| Formula | Symmetry | System | Functional | Remark | Result |
|---|---|---|---|---|---|
| additional zinc atom in the amorphous Ir$_{45}$Ta$_{55}$ matrix | - | initially placed in the largest voids and relaxed, averaged over sites | r²SCAN | this method missed its lab check; a learned potential made the glass; other atoms move most in some hops; single hops understate the barrier to diffusion | activation energy of the lowest-barrier elementary jump 1.37 eV |
| bare Al(111) surface | - | surface Al atom (bonded to 8 Al, and to C of the adsorbate; level with the adsorbate-free surface's top heavy atom; one of 2 alike) beside the adsorbed product of the step Co(C5H5)(CO)* → Co(C5H5)* + CO* (earlier: CoCp(CO)2 dissociates at its bond to CO), adsorption density 0.91 nm⁻² | r²SCAN ΔSCF on r²SCAN+rVV10 geometries | its lab check passed, but had no case like this; the product may have lower forms | Al 2p3/2 core-level binding energy relative to E$_{F}$ (calibrated against one experimental peak) 72.53 eV; ΔBE(Al 2p3/2) vs. the substrate peak -0.12 eV; Al 2p3/2 XPS shift due to initial-state effects, measured from the substrate's own peak -0.12 eV; Al 2p3/2 final-state shift vs. the substrate line 0.00 eV |
| (10$\bar{1}$0) surface of AlN with one NH$_{2}$ bonded to each surface Al and one H bonded to each surface N | - | recoil ejection of NH2 from the surface, one run with NH$_{2}$ recoiling as a unit at an initial 5.448 eV along the outward normal, bound to the surface by 1 N–Al bond, its N starting 0.77 Å below the uppermost atom, 0.93 nm² supercell at 0 K | r²SCAN molecular dynamics | - | force pulling the NH$_{2}$ fragment back toward the surface at 6.89 fs 3.30 eV/Å; force pulling the NH$_{2}$ fragment back toward the surface at 14.95 fs 2.74 eV/Å; force pulling the NH$_{2}$ fragment back toward the surface at 25.42 fs 1.91 eV/Å; force pulling the NH$_{2}$ fragment back toward the surface at 38.92 fs 0.68 eV/Å; force pulling the NH$_{2}$ fragment back toward the surface at 55.42 fs 0.32 eV/Å; force pulling the NH$_{2}$ fragment back toward the surface at 73.42 fs 0.26 eV/Å |
| bare Ru(0001) | - | band of the W-F stretch of F bonded to Ru and W (2 modes per cell) at the reacting site after the step WF4* → WF3* + F* (earlier: WF6 dissociates at its bond to F, then the fragment gives F to the face), 1.0 nm² cell | r²SCAN+rVV10 | such values missed their lab check in r2SCAN+rVV10; the product may have lower forms | ω$_{harm}$ (lowest mode of the band) 507 1/cm; ν̃_harm of the band's highest-wavenumber component 523 1/cm |
| 4H-carborundum | - | Cl on the C site complexed with vanadium on the Si site, 4H polytype, charge +1, spin 3/2, on the quasi-cubic site of C and the quasi-cubic site of Si, about Cs symmetry, nucleus: V with 4 C at 1.98 to 2.43 Å and 1 Cl at 2.35 Å, part of the defect and with the most spin | r²SCAN on HSE06 geometries | transition-metal guests' couplings missed their lab check; the orbital term is left out, and may be large | isotropic ⁵¹V hyperfine coupling constant -35.6 MHz; A$_{dip}$(⁵¹V) (A$_{∥}$ = A$_{iso}$ + 2A_dip) 24.8 MHz |
| dizinc stannate | P4$_{1}$22, tetragonal | Ba on the Zn site (Ba$_{\mathrm{Zn}}$), substitutional on Wyckoff site 4c, surrounded by 4 oxygen atoms at a mean 1.99 Å, atoms taken from and returned to the pure elements | HSE06 | not checked against measurements | formation energy with the Fermi level at midgap -1.17 eV; ground-state defect charge for E$_{F}$ − E$_{V}$ = E$_{g}$/2 0.00 e; energy of formation for net charge +2 with the electron chemical potential at the VBM -1.45 eV; energy of formation for net charge +1 with the electron chemical potential at the VBM -1.36 eV; energy of formation for net charge 0 with the electron chemical potential at the VBM -1.17 eV |
| monoclinic HfO2 | P21/c | Ba on Hf's site next to Ta on Hf's site, net spin 1 μB at charge 0 and 0 μB at charge -1, in a metastable form at charge -1 | HISS | one charge is never the lowest (negative U); such values missed their lab check | E$_{em}$ for electron capture at q = 0 (vertical, if radiative) 2.93 eV; Franck-Condon photoionization energy for electron release from charge -1 6.12 eV |
| tantalum heminitride | P$\bar{3}$1m, trigonal | Os interstitial migration | optB86b-vdW on r²SCAN geometries | not checked against measurements | migration barrier within the (001) plane 2.07 eV; 3D migration barrier 2.89 eV; transition-state solution energy of Os, highest saddle, vs. elemental bulk Os 8.19 eV |
| amorphous indium-gallium oxide (1:1 In:Ga) | - | O atom (bonded to 1 In and 2 Ga; 2.77 Å from the defect) at interstitial H (charge -1; as H on metal; nearest metals Ga at 1.6 Å, In at 2.0 Å, Ga at 2.7 Å, In at 2.7 Å and Ga at 3.3 Å) | HSE06 on r²SCAN geometries | such values missed their lab check; a learned potential made the glass; usually not the lowest form at this charge | ¹⁷O QCC (C_Q) 5.51 MHz |
| reaction Ir(MeCp)(cod)* → Ir(cod)* + (MeCp)* on Ir(111) precovered with 5.6 CO per nm² | - | 1.61 nm² cell, cod: 1,5-cyclooctadiene | r²SCAN+rVV10//rev-vdW-DF2 | the same calculation in rev-vdW-DF2 missed its lab check on clean surfaces' barriers; DFT didn't follow the whole path; the clean surface's value is doubtful | coverage-induced shift of the transition-state energy from its clean-surface value, both relative to the gas phase 0.54 eV |
| bare Pd(111) | - | C atom (bonded to 3 H and C) of intact adsorbed EtOH, coverage 0.95 per nm² | r²SCAN on r²SCAN+rVV10 geometries | - | atoms-in-molecules (AIM) charge on C in the ground state -0.01 e; Bader charge of C with the core hole (hole charge included) -1.12 e; adsorbate Bader electron gain in the core-hole state (overstates charge transfer) 0.30 |
| α-cristobalite SiO2(101) with 4.9 single silanols per nm² | - | band of the Si-O stretch of OH bonded to Si (one mode per cell) at the reacting site after the step O-Hf(C5H5)(NMe2)(OH)* + H2O → O-Hf(C5H5)(OH)2* + HNMe2 (earlier: HfCp(NMe2)3 binds at O-H and loses NMe2 as HNMe2, then H2O replaces the grafted group's NMe2 with OH, releasing HNMe2), 1.6 nm² cell | GGA-PBEsol | not checked against measurements; the product may have lower forms | infrared band strength per cell for out-of-plane polarisation 43 km/mol |
| cubic Y2O3 | Ia-3 | Al on Y's site next to N on O's site, charge +4, C1 symmetry, local vibrational mode: the 3rd highest of 6 | r²SCAN | its lab check passed, but had no case like this | Δω$_{harm}$ (¹⁶O → ¹⁸O at an O site 1.73 Å from the defect Al) -16.4 1/cm |
| the aqueous oxidation of the Si-Si bond of SiF3-SiH2SiH3 (a cluster model of silicon) by peracetic acid | - | 3 further explicit waters, etchant at 1 mol/L, multistep oxidation | ωB97M-V/SMD//B3LYP-D4 | this method missed its lab check | Gibbs free energy barrier at 25 °C (largest rise from the reactants or any preceding minimum) 47.3 kJ/mol; log10(k$_{Eyring}$/s⁻¹) per bond at 25 °C with 1 mol/L etchant 4.5; Eyring log(k$_{2}$/M⁻¹ s⁻¹) per bond at 25 °C and infinite dilution 4.5 |
| Si$_{3}$N$_{4}$(0001) (β phase, NH$_{2}$: 6.0 nm⁻², NH: 6.0 nm⁻²) | - | Zr atom (in C6H18N3Zr; bonded to 3 N, and to 2 N of the surface) of the adsorbed product of the step N-Zr(NEtMe)3* + NH3 → N-Zr(NH2)(NEtMe)2* + HNEtMe (earlier: Zr(NEtMe)4 binds at N-H and loses NEtMe as HNEtMe), adsorption density 0.67 nm⁻² | r²SCAN+rVV10 | the product may have lower forms | shortest Zr–N bond length 2.07 Å; longest Zr-N bond distance 2.13 Å; min. Zr-N bond length (to surface) 2.15 Å; largest Zr(adsorbate)–N(surface) bond distance 2.61 Å; height h above the top non-H atom of the adsorbate-free slab 1.5 Å |
| shorted metal-ferroelectric-metal structure of Pca2_1 HfO$_{2}$(001) with W(110) as top and bottom electrodes | - | 8 cation planes thick, bcc W strained to fit the film, abrupt single-domain model, polarization counted from cubic fluorite, with 1/2 O added for each outermost cation at its top interface | PBEsol with a finer k-mesh on r²SCAN+rVV10 geometries | not checked against measurements | [E(P↑) − E(P↓)]/A -0.05 J/m² |
| shorted capacitor with a tetragonal BaTiO$_{3}$ (001) ferroelectric layer (P4mm) on SrRuO$_{3}$(001) with SrO termination and under Ir(001) | - | 17 cation planes, TiO$_{2}$-terminated, cubic perovskite SrRuO$_{3}$ and fcc Ir electrodes strained to the film, abrupt single-domain model, P down, away from the top interface | spin-polarized r²SCAN+rVV10 on geometries relaxed without spin | the same calculation in HSE06 missed its lab check; sensitive to spin; a band edge is near the Fermi level in r2SCAN+rVV10, so carriers may spill into the film | E$_{C}$ − E$_{F}$ at the interface that the polarisation points away from 0.44 eV; conduction-band offset from the electrode Fermi level (P toward the interface) 0.00 eV; hole barrier Φ$_{h}$ at the interface with negative bound polarization charge 1.78 eV; hole SBH at the interface on the head side of the polarization vector 2.22 eV |
| HfS$_{2}$-supported PtSSe layer (S-Pt-Se bottom to top) in AbC BcA registry | - | stacking order: bottom → top, anions: uppercase, in-plane lattices: strained to match | rev-vdW-DF2 | not checked against measurements | valence band maximum with respect to the top-surface vacuum level -5.592 eV; CB edge position vs. top vacuum level -4.665 eV |
| gaseous Pt(CO)3(SMe2) | - | name: tricarbonyl(dimethyl sulfide)platinum | ωB97M-V without VV10//ωB97X-D3(BJ) | - | magnitude of the dipole moment 4.29 D |
| Al(C$_{2}$H$_{5}$)F* → Al(C$_{2}$H$_{5}$)* + F* on D0₂₃-ZrAl$_{3}$(110), Al-terminated | - | - | optB88-vdW//rev-vdW-DF2 | the same calculation in rev-vdW-DF2 missed its lab check | energy barrier for the surface reaction from the adsorbed initial state 0.47 eV |
| gas-phase reaction of InF$_{3}$ with HN(CH$_{3}$)$_{2}$ to form In(N(CH$_{3}$)$_{2}$)F$_{2}$ by proton transfer and HF elimination | - | - | ωB97X-D3(BJ) | - | change in entropy from reactants to products at 298 K and 1 bar -14.0 J/(mol K); ΣZPE(products) − ΣZPE(reactants) -9.0 kJ/mol |
| N2H4 adsorbed on Mo(321) precovered with 1.8 acac per nm² | - | 1.67 nm² cell, acac: acetylacetonate | RPBE//rev-vdW-DF2 | the same calculation in rev-vdW-DF2 missed its lab check on clean surfaces; the layer has a lower arrangement that the search missed | surface binding energy of the adsorbate, E$_{b}$ (negative if bound) -0.87 eV |
| the aqueous cleavage of the Ge-Ge bond of Ge(OGeH3)(GeH3)2-GeH3 (a cluster model of germanium under its native oxide) by water | - | 3 further explicit waters, in pure water, associative path | ωB97M-V/C-PCM//B3LYP-D4 | this method missed its lab check | Gibbs energy change ΔG for forming the prereaction complex from the separated reactants at 25 °C 27.0 kJ/mol; Gibbs energy change from the separated reactants to the first intermediate (adduct) at 25 °C 142.3 kJ/mol; Gibbs free energy of TS2 (Ge–Ge bond cleavage) relative to the separated reactants at 25 °C 152.8 kJ/mol; G$_{rel}$ of intermediate 2 after bond scission and attachment of a new group to the center (25 °C, reference: separated reactants) 150.7 kJ/mol; ΔG of the product complex vs. separated reactants (25 °C) 23.5 kJ/mol |
| diamond-cubic germanium | - | C–S complex (C$_{\mathrm{Ge}}$–S$_{\mathrm{Ge}}$), at the measured lattice, charge 0, atom: C with 3 Ge at 1.94 Å, part of the defect | r²SCAN ΔSCF | such values missed their lab check; one k-point can split like atoms by about 0.3 eV | C 1s core-level shift with respect to C_Ge in the 0 charge state -1.68 eV; initial-state contribution to the C 1s core-level shift relative to substitutional C on the Ge site in charge state 0 -1.58 eV; final-state component of the C 1s CLS (vs. C_Ge with q = 0) -0.10 eV |
| Ga-adatom-stabilized clean GaN(0001)-(2×2) surface | - | reaction SiH2Cl2(g) → SiH2Cl* + Cl* (dissociative adsorption; SiH2Cl goes to the Ga adatom and Cl to the Ga rest atom) at an adatom and the nearest rest atom (bare Ga and bare Ga), surface supercell of 1.05 nm² | transition-state theory on rev-vdW-DF2//r²SCAN+rVV10 | r2SCAN+rVV10 missed its lab check on barriers | log10 of the reaction rate per free site in s⁻¹ from the gas at 1 Torr and 700 °C 3.2; log10 of the reaction rate per free site in s⁻¹ from the gas at 1 Torr and 900 °C 2.9; log10 of the reaction rate per free site in s⁻¹ from the gas at 1 Torr and 1100 °C 2.8; base-10 logarithm of the rate constant (s⁻¹) at 700 °C, with the adsorbed state as the initial state 12.0; base-10 logarithm of the rate constant (s⁻¹) at 900 °C, with the adsorbed state as the initial state 12.1; base-10 logarithm of the rate constant (s⁻¹) at 1100 °C, with the adsorbed state as the initial state 12.1 |
| the reaction CH2CHCH2* → CH2CCH2* + H* on Pt(111) | - | - | optB88-vdW//rev-vdW-DF2 | the same calculation in rev-vdW-DF2 missed its lab check | energy barrier for the surface reaction from the adsorbed initial state 0.89 eV |
| Janus monolayer NbOFCl of NbOI$_{2}$ type with F on top and Cl on the bottom | - | uniform polarization reversal at fixed lattice | GGA-PBEsol | not checked against measurements | polarization switching barrier 5.85 meV per 8-atom cell |
| monoclinic ZrO2 | P21/c | Ir on Zr's site, charge -2, spin 1/2, about C1 symmetry, nucleus: Zr with 7 O at 2.06 to 2.29 Å and 1 Ir at 2.83 Å, 2.83 Å from the atom with the most spin | HSE06 | not checked against measurements; this charge is never the stable one | ⁹¹Zr nuclear quadrupole coupling constant (NQCC) -18.4 MHz; asymmetry parameter η 0.49 |
| missing oxygen atom in amorphous In-Sc oxide with an In-to-Sc atomic ratio of 5:1 | - | averaged across sites | DD-PBE0 + transition-state theory with r²SCAN prefactors | a learned potential made the glass; not checked against measurements; only 4 of 12 sites gave a value; in r2SCAN it would probably ionise first at most sites; a larger cell would probably lower r2SCAN's barrier at most sites | log10(rate/s⁻¹) at T = 100 °C, vacancy migration by the lowest-barrier single hop, charge 0 -10.9; log10(rate/s⁻¹) at T = 250 °C, vacancy migration by the lowest-barrier single hop, charge 0 -3.9; log10(rate/s⁻¹) at T = 400 °C, vacancy migration by the lowest-barrier single hop, charge 0 0.0 |
| (111)-oriented copper with 13.7 × 10¹⁴ hydrogen atoms/cm² added to its bare surface | - | recoil ejection of H from the surface, individual trajectory of hydrogen recoiling perpendicularly outward from the very top of the slab, initial kinetic energy 2.76 eV, 3 H–Cu bonds to the surface, 0 K, 0.66 nm² cell | r²SCAN molecular dynamics | - | atomic-sphere-projected spin magnetic moment of the hydrogen at 2.42 fs into the trajectory 0.00 Bohr magnetons; atomic-sphere-projected spin magnetic moment of the hydrogen at 5.38 fs into the trajectory 0.00 Bohr magnetons; atomic-sphere-projected spin magnetic moment of the hydrogen at 9.9 fs into the trajectory 0.30 Bohr magnetons; atomic-sphere-projected spin magnetic moment of the hydrogen at 15.62 fs into the trajectory 0.35 Bohr magnetons |
| Si(100)(2×1) with two F atoms per dimer (one on each Si) | - | etch step (*Si)2SiF2 + Br2(g) → (*Si)SiBrF2 + *SiBr (Br2 breaking the Si-Si back bond; once the site has reacted with 1 F2), in-plane cell area of 1.18 nm² | r²SCAN+rVV10 | - | product-state Si-Br distance, shorter of the two newly formed bonds 2.23 Å; Si-Br bond length formed in the reaction, product geometry, longer of two 2.31 Å |
| amorphous 1:2:1 indium-gallium-zinc oxide | - | O atom (bonded to 1 In, 2 Ga and 1 Zn; 2.91 Å from the defect) at an O vacancy (charge +2; the missing O was bonded to 1 In and 2 Ga; nearest metals In at 2.4 Å, Ga at 2.4 Å, Zn at 2.7 Å, Zn at 2.8 Å and Zn at 3.0 Å) | LAK on r²SCAN geometries | such values missed their lab check; a learned potential made the glass | ¹⁷O QCC (C_Q) -1.34 MHz |